DFT results

With rev-vdW-DF2 with HSE06 band edges, we obtain for Mn on Ta's site in ferroelectric LiTaO3 (space group R3c) (with the pure elements as reservoirs) (remark: not checked against measurements) a formation energy with Fermi level in mid gap of 5.16 eV and a most stable charge with Fermi level in mid gap of -1 e.